PdNiSi4 (R-3m, #166), neutral C at an interstitial site (C_i), 24-atom cell | PBE | density of states within about 0.4 eV of the Fermi level 0.291 states/eV per atom
PtTe (R-3m, #166), neutral Pt-on-Te antisite (Pt_Te), 28-atom cell, Pt-rich | PET-OMAD-S (machine-learned potential) (remark: doubtful: it includes the strain energy of another functional's geometry) | formation energy 1.97 eV
KMnAs (P4/nmm, #129), neutral O at an interstitial site (O_i), 24-atom cell | PBEsol | net spin moment of the cell 0.669 μB | largest spin moment on one atom 3.435 μB
Hf2Si2PI (P4mm), neutral Si-on-P antisite, 24-atom cell | PBE | density of states within about 0.4 eV of the Fermi level 0.290 states/eV per atom
Zn2STe (P3m1, #156), neutral S vacancy defect (Vac_S), 36-atom cell | PBEsol | mean outward shift of the defect site's first shell of neighbours -0.147 Å | largest shift of a host atom 0.931 Å
CuPt-ordered InGaSb2, neutral Sb vacancy defect (Vac_Sb) (next to 3 Ga and 1 In), 28-atom cell, from the pure elements | PBE | formation energy 2.44 eV
Cu4IBr3 (P-43m, #215) | PET-MAD-S 1.6 (machine-learned potential) | shear modulus (Hill average) 11.87 GPa | Young's modulus (Hill average) 33.03 GPa | highest zone-centre vibration of the computed cell 164.8 cm⁻¹ | energy of mixing from CuI and CuBr in the F-43m structure 4.135 meV/atom | Poisson's ratio (Hill average) 0.391 | longitudinal speed of sound in a polycrystal 3.494 km/s
L10 NiFe (P4/mmm, #123), (110) face, 10.5 Å film | PBE | magnetic moment 1.67 μB per atom
AlCu (P4/mmm), (110) surface, 6.0 Å film | RPBE+D3 (remark: doubtful: it includes the strain energy of another functional's geometry) | surface energy 1.64 J/m²
TiIrO4 (Cmmm, #65) | PBE | density of states within about 0.2 eV of the Fermi level 0.349 states/eV per atom
Hf4ZrN5 (Immm, #71), (010) face, 9.1 Å film | PBEsol (remark: doubtful: it includes the strain energy of another functional's geometry) | surface energy 1.85 J/m²
Si2CGe (P3m1, #156), (11-20) face, 8.5 Å film | PBEsol | mean distance to the nearest neighbour 2.010 Å | distance between the film's outermost nuclei 8.325 Å | shortest distance between two atoms 1.826 Å
FeSi-type RuGe | PBEsol | lattice constant a 4.828 Å | density 10.25 g/cm³ | mean distance to the nearest neighbour 2.446 Å | shortest distance between two atoms 2.446 Å; vs experimental value: a = 4.85 Å (cubic)
In3Al2As5 (R3m) | LDA | calculated gap between filled and empty levels 0.000 eV
GaAlAsP (Cm, #8), (010) face, 17.7 Å film | r²SCAN | mean distance to the nearest neighbour 2.375 Å | distance between the film's outermost nuclei 16.34 Å | shortest distance between two atoms 2.315 Å
GeBiSbTe4 (R3m, #160), neutral Ge self-interstitial (Ge_i), 28-atom cell, from the pure elements | LDA (remark: doubtful: it includes the strain energy of another functional's geometry) | formation energy 1.11 eV